Simulation summary

Within SevenNet-0 (machine-learned potential), InGa3NSb3 (space group P3m1) (remark: without LO-TO splitting) is found to have a highest Γ-point phonon frequency of 535 cm⁻¹.
ordered In1.5Al0.5NSb (space group Pmm2) was studied in DFT (PBEsol), where its atomic volume equals 21.8 Å^3/atom.
Within DFT (r2SCAN), NbPt3 (space group P2_1/m) (-3.6% biaxial strain in the (010) plane, other dimensions held) is found to have an electronic density of states near the Fermi level (within about 0.4 eV) of 0.439 states/eV per atom, an elastic strain energy of 91.25 meV per atom and a mean in-plane normal stress in the tension-positive convention of -28.31 GPa.
Within DFT-LDA, CrPt5P (space group P4/mmm) (spins ferromagnetic) (remark: doubtful: it includes the strain energy of another functional's geometry) is found to have a formation energy from the elements of -0.29 eV atom⁻¹.
Within optB86b-vdW, NiAl2B2 (space group P4/mbm) is found to have a formation energy from the elements of -0.18 eV atom⁻¹.
Within DFT (PBEsol), Cd3PbSe4 (space group Pm-3m) (on the lattice of Cd3PbS4) is found to have a ν_H of 0.351, a longitudinal sound speed in the polycrystalline material of 4.329 km/s, a transverse wave speed c_T in a polycrystalline solid of 2.074 km/s and a Debye temperature derived from elastic moduli of 250.9 K.
ordered HgS0.25Te0.75 (space group P-43m) (-0.75% biaxial strain in the (001) plane) was studied in DFT (r2SCAN), where its elastic strain energy equals 0.401 meV per atom and its mean in-plane normal stress in the tension-positive convention equals -0.267 GPa.
Within DFT (r2SCAN), Ti6CuTe2 (space group P-62m) (on the lattice of Zr6CuTe2) is found to have an average nearest-neighbor distance of 2.788 Å and a mean radius of the first coordination shell around the titanium site of 3.132 Å.
Within SG4, Pd5AgSe (space group P4/mmm) is found to have an atomic volume of 15.7 Å^3/atom.
Within SevenNet-l3i5+D3(BJ) (machine-learned potential), In2SbAs (space group P-4m2) (+1% uniaxial strain along [110], other dimensions held) is found to have an elastic strain energy of 0.598 meV per atom and a uniaxial tensile stress (negative in compression) of 0.601 GPa.
HfSi5N8 (space group I-4) (+1% biaxial strain in the (001) plane) was studied in GFN1-xTB (tight binding), where its atomic volume equals 11.1 Å^3/atom.
Pb3CdSnTe5 (space group R3m) (-0.8% biaxial strain in the (0001) plane) was studied in DFT (PBEsol), where its atomic volume equals 31.4 Å^3/atom.
CoNiGa2 (space group P4mm) was studied in hybrid DFT (HSE06), where its theoretical band-gap energy equals 0.00 eV.
C8O4Se2 (space group Pnnm) was studied in rVV10, where its theoretical minimum direct band gap equals 1.131 eV.
ordered Mg0.375Hg0.625S0.875Se0.125 (space group P3m1) (on the lattice of Cd3Hg5S7Se) was studied in B3LYP, where its theoretical band-gap energy equals 0.78 eV.
Co3Ni3Ge2Si4 (space group Pm) (at 8 GPa) was studied in DFT (r2SCAN), where its atomic volume equals 11.2 Å^3/atom.